Calculated properties

At the PBEsol ΔSCF on HSE06 geometries level, an O atom (bonded to 4 Hf at 2.11 to 2.35 Å; 2.1 Å from the defect's centre; 1.6 Å into the amorphous HfO2 from the SiO2/HfO2 interface nearest the channel's upper face) at an O vacancy (charge 0; 3.5 Å into the amorphous HfO2 from the SiO2/HfO2 interface nearest the channel's upper face) in a stack of HfO2/SiO2 gate stack on Si(110) (remark: atoms' shifts narrowly missed their lab check; one small model of the interface; includes this model's interface dipole) shows an O 1s core-level shift (CLS) referenced to the mean binding energy within the a-SiO2 on the channel's upper side in the absence of the defect of -1.06 eV, an initial-state part of the O 1s shift relative to the mean line inside the amorphous SiO2 on the channel's upper face without the defect of 0.31 eV and a screening contribution to the O 1s CLS vs. the mean line in defect-free amorphous SiO2 on the upper face of the channel of -1.37 eV.
According to r²SCAN+rVV10, amorphous Na2Si2O5 (over 5 cells of 108 atoms) (remark: a learned potential made the glass) has a density of 2.49 g/cm³.
At the binary-encounter-Bethe (BEB) theory on G0W0 levels//ωB97X-D3(BJ) level, gaseous SiFCl (name: chlorofluorosilylene) (remark: not checked against measurements) shows a total ionisation cross section σ_ion for 100 eV electrons of 7.21 Å², a total ionisation cross section σ_ion for 200 eV electrons of 5.76 Å², a total ionisation cross section σ_ion for 500 eV electrons of 3.41 Å² and a total ionisation cross section σ_ion for 1000 eV electrons of 2.07 Å².
At the RPBE-D3//r²SCAN+rVV10 level, AlEt3 adsorbed on bare GaN(10-10) (coverage 1.01 per nm², reacted: split into AlC2H5 (on Ga and N) and 2 × C2H5 (on Ga), 2 Al-C bonds opened) (remark: not checked against measurements; counts from the monomer, though the vapour can be largely dimers; other products may be lower) shows a reactive adsorption energy relative to the gas-phase molecule (negative = exothermic) of -3.43 eV.
According to DFT (r2SCAN), an O atom (bonded to 2 In and 1 Zn; 3.53 Å from the defect) at an O vacancy with one H 2.6 Å away (charge -1; as H on metal; the missing O was bonded to 2 In and 2 Zn; the metals nearest to the vacant site are In at 1.6 Å, In at 2.0 Å, Zn at 2.2 Å, Zn at 2.3 Å and Ga at 3.4 Å) in low-density a-InGaZnO4 model with ρ = 5.24 g·cm⁻³ (remark: not checked against measurements; a learned potential made the glass; metals trap two of the electrons, and in HSE06 such forms are almost never as stable as charge +1; without the cell's charged background, about 0.2 eV higher per unit of positive charge; with the core hole its sign may differ) has an initial-state O 1s binding energy relative to the average for oxygen in the defect-free film of -0.47 eV and an initial-state O 1s core-level binding energy shift relative to the same atom in the defect-free structure of 0.03 eV.
At the DD-PBE0 on HSE06 geometries level, Ge on La's site next to N on O's site in hexagonal La2O3 (space group P-3m1) (charge +1, spin 1/2, on the O site with 4 La at a mean 2.39 Å, about C1 symmetry, nucleus: La with 7 O at 2.34 to 2.88 Å and 1 N at 3.04 Å, 3.04 Å from the atom with the most spin) (remark: this charge is never the stable one) shows a Voronoi atomic spin population ρ of -0.004 electrons.
At the RPBE//rev-vdW-DF2 level, the dissociation of adsorbed CH3OH to adsorbed CH3O and H on Rh(211) with 1.7 preadsorbed acetylacetonate ligands per nm² (1.78 nm² cell, acac: acetylacetonate) (remark: the barrier may be too high, as the path starts above the reactants' lowest state; any barrier to entering the layer is left out) shows a transition-state energy relative to the gas-phase reactant of 0.72 eV.
At the r²SCAN+rVV10 + harmonic transition-state theory on rescaled rev-vdW-DF2 geometries and vibrations level, inward diffusion of O at the Si-terminated C49-TiSi2(021) surface (axes a < c < b, the most weakly bound atom of an adsorbed layer of 9.8 O atoms/nm² (8 per cell), with the others left on the surface, from its most stable site up to 2.37 Å deep to that 2.37 to 4.73 Å deep) (remark: not checked against measurements; the real surface would probably be partly covered by its own adatoms; the layer reconstructs the surface, and other reconstructions may be lower; a whole plane shifted sideways, so it may depend on the slab's size; metastable, as a structure with another adatom moved lies over 1 eV lower) shows a log10 k (k in s⁻¹) at 200 °C of -6.3, a log10 k (k in s⁻¹) at 300 °C of -2.9 and a log10 k (k in s⁻¹) at 400 °C of -0.5.